formula  symmetry  case  method  result
gadolinium orthoaluminate perovskite  -  temperature: 300  HSE06 hybrid DFT  four-phonon scattering fraction for heat-carrying phonons at 300 K (BTE, HSE06) 4.3 %; phonon mean free path at 50% cumulative lattice thermal conductivity at 300 K (BTE, HSE06) 92.0 nm
cadmium gallium oxide  R3m  (11-20) surface  DFT (PBEsol)  γ_surf 0.74 J/m^2
As1 Ba1 Sn1 Zn1  I4/mmm  -  r²SCAN+rVV10  shear modulus μ 27 GPa; modulus of elasticity in tension 69 GPa
Cu4 S8 Si5  I-4m2  -  HSE06 hybrid DFT  ΔHf -0.47 eV per atom
double perovskite Sr2YIrO6  P2_1/c  (010) surface  r2SCAN meta-GGA  γ_surf 1.38 J/m^2
As3 I5 In2 Zn4  Pmm2  -  r²SCAN+rVV10  mass density 5.21 g/cm^3; signed distance to the hull of all other phases (positive above) 26 meV per atom; crystal binding energy relative to isolated atoms 2.51 eV per atom
F1 N2 Nb2 O1  I4/mmm  -  r2SCAN meta-GGA  minimum principal-axis plasma energy ħω_p,min 2.97 eV; principal plasma energy ratio ħω_p,mid/ħω_p,max 1; solar-weighted absorptance of a planar surface 56 %; luminous transmittance in daylight (10 nm film) 73 %; −ε1/ε2 at 633 nm 0.00; R(633 nm) 10 %
As2 Ge2 Te5  P-3m1  -  rev-vdW-DF2  atomic volume 27.5 A^3/atom